## non-polar orthorhombic (Pbcn) HfO2 with N on 3.12% of the anion sites and compensating vacancies on 1.56% of the O sites, clamped to the polar phase's (111) plane at +2% biaxial strain, in its own lowest orientation, Hf32O61N2 cell
PBEsol results
remark: not checked against measurements
relative energy (polar Pca2_1 film = 0): 56.4 meV per formula unit